DFT results

With HSE06//r²SCAN+rVV10, we obtain for the reaction I(g) → I(surface) on I-adsorbed Si(111) (θ = 5.2 I/nm², clean starting surface: 2×2 with adatoms and rest atoms) (1.53 nm² surface cell) (remark: r2SCAN+rVV10 missed its lab check on metals; a rebuilt layer, which a real surface needn't reach) a mean reaction energy between zero coverage and this coverage of -2.80 eV.